DFT results

orthorhombic GdMg2Ru (Cmcm) by r2SCAN -> net magnetic moment μ 1.83 μ_B/atom
hexagonal CoO by r2SCAN -> E_f -1.11 eV/atom; vs experimental value: CoO (cubic, Fm-3m): formation enthalpy -239.3 kJ/mol (298 K)
alpha-Mg3Sb2, hydrogen interstitial by the study of a defect (r2SCAN, against HSE06's band edges) -> formation energy of the defect with the Fermi level at mid-gap, under growth conditions that favour it 1.78 eV
LaPd3Pt2 (Cmmm) by r2SCAN -> shear modulus G 59 GPa, Young's modulus 158 GPa
NiAs-type ScTe(10-10) surface by the study of adsorption in HSE06 (starting from r2SCAN+rVV10's structures) -> HSE06 adsorption energy of H -0.98 eV, energy of adsorption of CH3 from the Heyd–Scuseria–Ernzerhof (HSE06) functional -0.20 eV, HSE06-calculated ΔE_H* − ΔE_CH3* -0.78 eV
tetragonal BaAg2GeS4 (I-42m) by DD-RSH-CAM with spin-orbit coupling -> offset of the lowest direct gap above the band gap calculated with DD-RSH-CAM 0.45 eV
Co3AlSi5 (C2/c), (11-2) surface, no spin by r2SCAN -> surface energy σ 1.66 J/m2
Na2Nb4O11 (Cc) by r2SCAN -> shear modulus G 54 GPa, Young's modulus 143 GPa
monoclinic La2(CN2)3 (C2/m), ISPIN = 1 by r2SCAN+rVV10 -> average volume per atom 14.8 Å³ per atom
monoclinic Ge3AsP2(2 0 -1) surface (C2/m) by r2SCAN+rVV10 -> IP 5.34 eV
cubic ordered Hf0.25Ti0.75C(1 0 0) surface (Pm-3m) by r2SCAN (remark: on the HfTiC2 side of (100), O next to Hf, H to C and Hf) -> r2SCAN H2O* dissociation barrier 0.39 eV, r2SCAN TS energy for H2O dissociation relative to the gas-phase molecule and clean surface -0.326 eV
rhombohedral Lu16Bi15AuO48(01-12) surface (R3) by r2SCAN -> surface energy σ 0.69 J/m2
monoclinic Ca7TiSn4Se16 (C2/m) by r2SCAN -> theoretical density 4.43 g/cm^3, energy relative to the most stable decomposition products 60 meV/atom, atomization energy per atom 4.01 eV/atom
NaSn4Se5 (I4/m) by r2SCAN+rVV10 -> average volume per atom 25.8 Å³ per atom
orthorhombic Ti2N (Cmcm) by r2SCAN -> shear modulus G 93 GPa, Young's modulus 238 GPa
Zr2V2C3 (C2/m), dilute F solute by r2SCAN -> C-site substitutional solution enthalpy of F -3.11 eV, solution energy of F on the C site at saturation 1.80 eV, volume change per F atom substituting for C 1.2 Å3
orthorhombic Cs3TaO4 (Pnma) by HSE06 -> theoretical electronic band gap 5.16 eV
orthorhombic TlSrPS4 (Pnma) by r2SCAN -> E_f -1.10 eV/atom
rhombohedral Fe5Ge2 (R-3m) by r2SCAN -> E_f 0.01 eV/atom
rhombohedral Ca2Mg2Al15(01-12) surface (R-3m) by r2SCAN -> WF 3.87 eV
tetragonal Ba16RhZr7O32 (P4/mmm) by r2SCAN0 -> theoretical density 6.20 g/cm^3, energy relative to the most stable decomposition products -3 meV/atom
Cu2ZrSe3 (C2/m) by r2SCAN -> bulk modulus B 52 GPa
hexagonal AuTi5N4(10-18) surface (P63/mmc) by r2SCAN -> surface energy σ 2.10 J/m2
rhombohedral Y2NS (R-3m) by r2SCAN -> net magnetic moment μ 0.00 μ_B/atom
VW12Mo11O48 (Cmmm) by r2SCAN+U -> shear modulus G 100 GPa, Young's modulus 262 GPa
orthorhombic YFe4Ge2 (Pnnm) by r2SCAN+rVV10 -> E_f -0.31 eV/atom
orthorhombic CeAsS(1 0 0) surface (Pnma) by RPBE -> E_ads(N) from RPBE 1.65 eV
monoclinic ordered NiGe0.5Si0.5(0 1 1) surface (P21/m), ISPIN = 1 by r2SCAN+rVV10 -> WF 4.83 eV
Ti6GaC (R-3), (10-11) surface by r2SCAN -> surface energy σ 2.02 J/m2
Ca2AsBr (R-3m) by HSE06 -> theoretical electronic band gap 2.20 eV
rhombohedral ordered Sn0.8Ge0.2Te0.8Se0.2 (R3m) by HSE06+D3 -> average volume per atom 28.9 Å³ per atom
orthorhombic Cu2ZnSnSe2S2 (Fmm2), fluorine interstitial by the study of a defect (r2SCAN, against HSE06's band edges) -> formation energy of the defect with the Fermi level at mid-gap, under growth conditions that favour it 1.16 eV, midgap interstitial formation energy E_form relative to the elemental phase -2.18 eV